DFT results

Cs4(N3)(OCN)3 [Pm]; r2SCAN+rVV10; ρ 3.52 g cm⁻³; E_compound − E_competing phases 36 meV per atom; cohesive energy 4.88 eV atom⁻¹
yttrium nickel antimonide YNiSb [No. 216]; r2SCAN+rVV10; computed E_g 0.40 eV
Bi2I5Cl [No. 1]; r2SCAN+rVV10; formation energy per atom -0.62 eV atom⁻¹
Tb6MgO6Cl8 [No. 164]; r2SCAN+rVV10; formation energy per atom -3.34 eV atom⁻¹
NaMn2SbSe [No. 107]; r²SCAN; volume per atom 25.8 Å3/atom
Sr(N3)2 [Ccce]; r²SCAN; formation energy per atom -0.19 eV atom⁻¹; vs lab value: Sr(N3)2 (Fddd): formation enthalpy 7.2 kJ/mol (298 K)
YPd4In3 intermetallic [No. 229]; r²SCAN; volume per atom 18.4 Å3/atom
KRh2As2 [I4/mmm]; r2SCAN, from the optical spectrum; free-carrier plasma energy 3.39 eV
barium lead sulfide BaPb2S3 [No. 12]; G0W0 with spin-orbit coupling; computed E_g 1.67 eV
L12 Cu3Al; r²SCAN; smallest principal value of ħω_p 9.02 eV
TaNbTe2I2 [No. 8], gap: G0W0, wavelength: 1064, thickness: 500; an independent-particle absorption spectrum (r2SCAN+rVV10, shifted to G0W0's gap) (remark: on G0W0's gap); absorption coefficient at 1064 nm 4.04 per μm; index of refraction n for 1064 nm light 2.81; optical birefringence at 1064 nm 0.451
potassium barium germanide KBa3Ge4 [No. 44]; r²SCAN; electrical resistivity of a square nanowire 8 nm wide at 300 K (r2SCAN) 64.8 μΩ-cm
magnesium rhodium antimonide MgRhSb [No. 216]; anisotropic Eliashberg theory in PBEsol; critical temperature within the anisotropic Migdal–Eliashberg formalism 0.7 K
Mg2Pt [I4/mcm]; r²SCAN; ρ 7.21 g cm⁻³; E_compound − E_competing phases -18 meV per atom; cohesive energy 3.77 eV atom⁻¹; density of states at the Fermi energy 0.23 per eV per atom
YZnSi [P63/mmc]; r2SCAN+rVV10, for the best-conducting or the mean polarisation; lowest plasmon energy for the most conductive or the average polarisation 15.01 eV
ScZn2 intermetallic [No. 74]; r²SCAN; ρ 5.68 g cm⁻³; cohesive energy 2.73 eV atom⁻¹; density of states at the Fermi energy 0.491 per eV per atom
cesium vanadium tungsten oxide CsVWO6 [No. 8]; r²SCAN; volume per atom 16.0 Å3/atom
Be2BrF3 [No. 4]; HSE; computed E_g 6.75 eV
Hg9O [R-3m]; r2SCAN+rVV10; solar absorptance of a flat surface 36 %; localized surface plasmon resonance quality factor −ε_1/ε_2 at 633 nm 0.31; reflectivity R(λ = 633 nm) 58 %; luminous transmittance in daylight (10 nm film) 28 %; polarization contrast in reflectance at 633 nm 44 points; ω_p,mid/ω_p,max (principal values) 1
strontium nickel antimonide SrNi2Sb2 [No. 139]; r²SCAN; ρ 7.00 g cm⁻³; E_compound − E_competing phases 7 meV per atom; cohesive energy 3.80 eV atom⁻¹; density of states at the Fermi energy 0.46 per eV per atom
YFeCo intermetallic [No. 74]; r2SCAN, from the Fermi surface; ⟨ħω_p⟩ 3.44 eV
CsNa2BP2 [I4/mmm]; a fit to the RPA's screening (on r2SCAN's bands); range-separation parameter 1.10 Å⁻¹
Ba2PtSn [Amm2]; r²SCAN; ρ 6.90 g cm⁻³; E_compound − E_competing phases 90 meV per atom; cohesive energy 4.04 eV atom⁻¹; density of states at the Fermi energy 0.45 per eV per atom
HfBF [P-3m1]; r2SCAN+rVV10; formation energy per atom -2.09 eV atom⁻¹